Compound, System, Theory, Remark, Thermodynamic threshold (T = 0 K) [eV]
gas-phase dissociative ionization e⁻ + GeF(dmamp) → GeF⁺ + dmamp + 2 e⁻, dmamp: 1-dimethylamino-2-methyl-2-propoxo, ωB97M-V//ωB97X-D3(BJ), not checked against measurements, 12.16
the gas-phase dissociative electron attachment e⁻ + Mo(CO)5(CNMe) → Mo(CO)5 + CNMe⁻ (as loosely held pieces), CNMe: methyl isocyanide, PBE0-D3(BJ)//ωB97X-D3(BJ), not checked against measurements, 2.25
gas-phase ion-pair formation e⁻ + SiMe(NH2) → Si(NH2)⁺ + CH3⁻ + e⁻, -, PBE0-D3(BJ)//ωB97X-D3(BJ), not checked against measurements, 10.05
reaction ScCl3(NH3)(g) + e⁻ → ScCl3⁻(g) + NH3⁺(g) + e⁻, -, CCSD(T)//ωB97X-D3(BJ), not checked against measurements, 10.04
the gas-phase dissociative electron attachment e⁻ + BH2Et → BHEt + H⁻, -, PBE0-D3(BJ)//ωB97X-D3(BJ), not checked against measurements, 3.67
gas-phase ion-pair formation e⁻ + Sc(MeCp) → Sc⁺ + MeCp⁻ + e⁻, -, r²SCAN-D4//ωB97X-D3(BJ), not checked against measurements; an electronic state is unsure, 8.46
neutral loss of CO on electron ionization of gaseous RuCl(CO) (products: RuCl⁺ + CO + 2 e⁻), -, CCSD(T)//ωB97X-D3(BJ), not checked against measurements; a ground state's spin is unsure, 10.04
gas-phase negative ion formation via e⁻ + SeF2 → SeF + F⁻, -, r²SCAN-D4//ωB97X-D3(BJ), not checked against measurements, 0.28
the gas-phase dissociative electron attachment e⁻ + 2-C4F6 → CF3CC + CF3⁻, parent molecule: hexafluoro-2-butyne, B2GP-PLYP-D3(BJ)//ωB97X-D3(BJ), not checked against measurements, 3.72
the gas-phase ion-pair formation e⁻ + AlH(OH2) → AlH⁻ + H2O⁺ + e⁻, -, ωB97M-V//ωB97X-D3(BJ), not checked against measurements; a structure keeps a stray imaginary mode, 12.79
the gas-phase dissociative electron attachment e⁻ + Sn(CH2tBu)Cl3 → Sn(CH2tBu)Cl2⁻ + Cl, -, B2GP-PLYP-D3(BJ)//ωB97X-D3(BJ), not checked against measurements, 0.62
gas-phase dissociative electron attachment e⁻ + SnMe3(GeH3) → SnMe3 + GeH3⁻, -, PBE0-D3(BJ)//ωB97X-D3(BJ), not checked against measurements, 1.19
gas-phase ion-pair formation e⁻ + MoCp2(NH2) → MoCp2⁺ + NH2⁻ + e⁻, -, B2GP-PLYP-D3(BJ)//ωB97X-D3(BJ), not checked against measurements, 7.72
electron-attachment-induced fragmentation of vapor-phase CFBr2 into CFBr⁻ and neutral Br, -, PBE0-D3(BJ)//ωB97X-D3(BJ), not checked against measurements, 0.77
formation of the TiCl3⁺/I⁻ ion pair in electron collisions with free TiCl3I molecules, -, r²SCAN-D4//ωB97X-D3(BJ), not checked against measurements, 8.35
gas-phase DI channel e⁻ + TaO2H → 2e⁻ + Ta(O)H⁺ + O, -, B2GP-PLYP-D3(BJ)//ωB97X-D3(BJ), not checked against measurements; a ground state's spin is unsure, 15.01
the gas-phase ion-pair formation e⁻ + SnF4(SMe2) → SnF3(SMe2)⁺ + F⁻ + e⁻, -, ωB97M-V//ωB97X-D3(BJ), not checked against measurements, 8.75
gas-phase DI channel e⁻ + InH3(C2H4) → 2e⁻ + InH2(C2H4)⁺ + H, -, CCSD(T)//ωB97X-D3(BJ), not checked against measurements, 9.13
gas-phase dissociative electron attachment e⁻ + Nb(NtBu)(NEt2)3 → Nb(NEt2)3⁻ + NtBu, -, ωB97M-V//ωB97X-D3(BJ), not checked against measurements; the double hybrid and the other functionals disagree, 5.28
the gas-phase ion-pair formation e⁻ + BF3(PMe3) → BF3⁻ + PMe3⁺ + e⁻, -, ωB97M-V//ωB97X-D3(BJ), not checked against measurements, 9.02
the gas-phase ion-pair formation e⁻ + BCl3(PH3) → BCl3⁻ + PH3⁺ + e⁻, -, r²SCAN-D4//ωB97X-D3(BJ), not checked against measurements, 9.26
gas-phase dissociative ionization e⁻ + SnMe3(OiPr) → SnMe2(OiPr)⁺ + CH3 + 2 e⁻, -, PBE0-D3(BJ)//ωB97X-D3(BJ), not checked against measurements, 9.21
gas-phase dissociative ionization e⁻ + InBr3(NHMe2) → InBr3 + HNMe2⁺ + 2 e⁻, -, ωB97M-V//ωB97X-D3(BJ), not checked against measurements, 9.63
electron-attachment-induced fragmentation of vapor-phase MoO2Cl(NH2) into MoO2(NH2)⁻ and neutral Cl, -, PBE0-D3(BJ)//ωB97X-D3(BJ), not checked against measurements, 2.80
appearance of F⁺ from gaseous MoF3 under electron impact (co-products: MoF2 + 2 e⁻), -, CCSD(T)//ωB97X-D3(BJ), not checked against measurements, 22.74
CF3CHCF3⁻ + OH channel of dissociative attachment to (CF3)2CHOH in the gas phase, parent molecule: hexafluoroisopropanol, r²SCAN-D4//ωB97X-D3(BJ), not checked against measurements, 1.34
the gas-phase dissociative electron attachment e⁻ + SnCl(NMe2) → Sn(NMe2)⁻ + Cl, -, ωB97M-V//ωB97X-D3(BJ), not checked against measurements, 3.51
formation of the BO⁺/Cl⁻ ion pair in electron collisions with free BOCl molecules, -, r²SCAN-D4//ωB97X-D3(BJ), not checked against measurements, 14.79
gas-phase dissociative ionization e⁻ + Ta(NtBu)Cl3 → TaCl3 + NtBu⁺ (rearranged) + 2 e⁻, -, ωB97M-V//ωB97X-D3(BJ), not checked against measurements; a ground state's spin is unsure; spin-contaminated, 12.05
formation of the ReO3⁺/Cl⁻ ion pair in electron collisions with free ReO3Cl molecules, -, ωB97M-V//ωB97X-D3(BJ), not checked against measurements, 11.25
electron-attachment-induced fragmentation of vapor-phase AsOF3 into AsOF2⁻ and neutral F, -, B2GP-PLYP-D3(BJ)//ωB97X-D3(BJ), not checked against measurements, 0.24
neutral loss of NH2 on electron ionization of gaseous GaH(NH2) (products: GaH⁺ + NH2 + 2 e⁻), -, CCSD(T)//ωB97X-D3(BJ), not checked against measurements, 10.66